Simulation summary

ZrPdAg (I4mm), (110) surface, 12.3 Å film by r2SCAN+SOC -> E_vac − EF 4.25 eV